First-principles data

hexagonal lithium phosphide, +2% (0001) biaxial strain, out-of-plane dimension fixed | PBEsol | energy relative to the unstrained cell 3.681 meV/atom | mean in-plane stress, positive in tension 2.278 GPa
rock-salt strontium sulfide in Fm$\bar{3}$m, #225, +4.5% (111) biaxial strain, out-of-plane dimension fixed | PET-MAD-S 1.6+D3(BJ) (machine-learned potential) | energy relative to the unstrained cell 40.72 meV/atom | mean in-plane stress, positive in tension 4.908 GPa
diamond (carbon), (001) in-plane biaxial strain of +0.8% | GFN1-xTB (tight binding) | energy relative to the unstrained cell 2.625 meV/atom | mean in-plane stress, positive in tension 9.348 GPa
antifluorite Na2S in Fm-3m, +1% biaxial strain in the (001) plane | PET-OMAD-S (machine-learned potential) | energy relative to the unstrained cell 0.793 meV/atom | mean in-plane stress, positive in tension 0.544 GPa
2H-SiC in P63mc, +1.6% biaxial strain in the (11-20) plane, other dimensions held | PBEsol | energy relative to the unstrained cell 9.025 meV/atom | mean in-plane stress, positive in tension 8.764 GPa
B2 GaRu in Pm$\bar{3}$m, #221, (110) in-plane biaxial strain of +2% | PET-MAD-S 1.6 (machine-learned potential) | energy relative to the unstrained cell 9.435 meV/atom | mean in-plane stress, positive in tension 5.359 GPa
rock-salt BaSe in Fm-3m, -1.5% uniaxial strain along [110] | PET-MAD-S 1.6 (machine-learned potential) | energy relative to the unstrained cell 1.349 meV/atom | uniaxial stress, positive in tension -0.801 GPa
ordered Mg$_{0.5}$Zn$_{0.5}$O in P$\bar{6}$m2, #187, (0001) in-plane biaxial strain of -2% | PBEsol | energy relative to the unstrained cell 7.706 meV/atom | mean in-plane stress, positive in tension -5.580 GPa
Mg$_3$Sb$_2$ (magnesium antimonide) in P$\bar{3}$m1, #164, (0001) in-plane biaxial strain of -3% | SevenNet-l3i5+D3(BJ) (machine-learned potential) | energy relative to the unstrained cell 13.33 meV/atom | mean in-plane stress, positive in tension -2.938 GPa
hexagonal diamond silicon, +0.75% shear, axes [1$\bar{1}$00] and [11$\bar{2}$0] | PET-MAD-S 1.6 (machine-learned potential) | energy relative to the unstrained cell 0.117 meV/atom | shear stress 0.333 GPa
K2NiF4-type strontium orthotitanate, (001) in-plane biaxial strain of -1% | PET-MAD-S 1.6 (machine-learned potential) | energy relative to the unstrained cell 2.402 meV/atom | mean in-plane stress, positive in tension -2.896 GPa
C15 Mo$_2$Zr, (001) in-plane biaxial strain of -1.2% | PET-OMat-S (machine-learned potential) | energy relative to the unstrained cell 3.613 meV/atom | mean in-plane stress, positive in tension -2.662 GPa
Cu in Fm-3m, -2.25% biaxial strain in the (001) plane | ADP (force field) | energy relative to the unstrained cell 4.964 meV/atom | mean in-plane stress, positive in tension -3.193 GPa
zinc-blende BeS in F-43m, +3% uniaxial strain along [111] | MS2 | energy relative to the unstrained cell 7.916 meV/atom | uniaxial stress, positive in tension 5.947 GPa
rhombohedral germanium telluride, (0001) in-plane biaxial strain of -2% | r2SCAN | energy relative to the unstrained cell 6.670 meV/atom | mean in-plane stress, positive in tension -1.897 GPa
GaBAs$_2$ in R3m, #160, (0001) in-plane biaxial strain of -1.5% | MACE-MPA-0+D3(BJ) (machine-learned potential) | energy relative to the unstrained cell 3.469 meV/atom | mean in-plane stress, positive in tension -2.027 GPa
GaN (gallium nitride), uniaxial [0001] strain of -3%, laterally clamped | PBEsol | energy relative to the unstrained cell 12.76 meV/atom | uniaxial stress, positive in tension -11.98 GPa
zinc-blende Si$_{0.5}$Ge$_{0.5}$ in F$\bar{4}$3m, #216, (001) in-plane biaxial strain of -2.4% | LDA | energy relative to the unstrained cell 12.18 meV/atom | mean in-plane stress, positive in tension -3.986 GPa
rutile magnesium fluoride, uniaxial [001] strain of +2%, laterally clamped | PET-MAD-S 1.6 (machine-learned potential) | energy relative to the unstrained cell 2.630 meV/atom | uniaxial stress, positive in tension 3.857 GPa
tetragonal lead titanate in P4mm, #99, (001) in-plane biaxial strain of +1% | SevenNet-l3i5+D3(BJ) (machine-learned potential) | energy relative to the unstrained cell 1.127 meV/atom | mean in-plane stress, positive in tension 1.497 GPa
B2NP in Cm, +1.5% uniaxial strain along [010], other dimensions held | PBE+D3(BJ) | energy relative to the unstrained cell 3.591 meV/atom | uniaxial stress, positive in tension 8.235 GPa
ordered Sc$_{0.5}$Ga$_{0.5}$N in R$\bar{3}$m, #166, +2% (0001) biaxial strain, out-of-plane dimension fixed | PET-OMAD-S (machine-learned potential) | energy relative to the unstrained cell 13.55 meV/atom | mean in-plane stress, positive in tension 9.961 GPa
AlIn$_2$N$_3$ in P$\bar{3}$m1, #164, +3% shear, axes [0001] and [11$\bar{2}$0] | PET-OMAD-S+D3(BJ) (machine-learned potential) | energy relative to the unstrained cell 3.756 meV/atom | shear stress 3.644 GPa
ordered Sn$_{0.25}$Si$_{0.75}$ in P$\bar{4}$m2, #115, (001) in-plane biaxial strain of +1.5% | SCAN | energy relative to the unstrained cell 4.401 meV/atom | mean in-plane stress, positive in tension 2.073 GPa
c-boron nitride, -1.5% [110] uniaxial strain | PBE | energy relative to the unstrained cell 4.046 meV/atom | uniaxial stress, positive in tension -13.90 GPa
zinc-blende CdTe in F-43m, +3.6% biaxial strain in the (001) plane | MACE-MPA-0 (machine-learned potential) | energy relative to the unstrained cell 8.788 meV/atom | mean in-plane stress, positive in tension 1.070 GPa
cubic BaF2 in Fm-3m, +2.4% uniaxial strain along [001], other dimensions held | vdW-DF | energy relative to the unstrained cell 3.875 meV/atom | uniaxial stress, positive in tension 2.473 GPa
In$_2$Au in Fm$\bar{3}$m, #225, -3% (001) biaxial strain, out-of-plane dimension fixed | CHGNet 0.3.0 (machine-learned potential) | energy relative to the unstrained cell 13.87 meV/atom | mean in-plane stress, positive in tension -3.349 GPa
zinc-blende cadmium sulfide in F$\bar{4}$3m, #216, (001) in-plane biaxial strain of +3% | PBE | energy relative to the unstrained cell 6.523 meV/atom | mean in-plane stress, positive in tension 1.338 GPa
rock-salt calcium sulfide in Fm$\bar{3}$m, #225, (001) in-plane biaxial strain of +1.5% | PET-OMAD-S+D3(BJ) (machine-learned potential) | energy relative to the unstrained cell 4.599 meV/atom | mean in-plane stress, positive in tension 2.218 GPa
AlBP$_2$ in R3m, #160, -2% [11$\bar{2}$0] uniaxial strain | LDA | energy relative to the unstrained cell 3.854 meV/atom | uniaxial stress, positive in tension -4.001 GPa
InP (indium phosphide), +0.75% [001] uniaxial strain | LDA | energy relative to the unstrained cell 0.254 meV/atom | uniaxial stress, positive in tension 0.464 GPa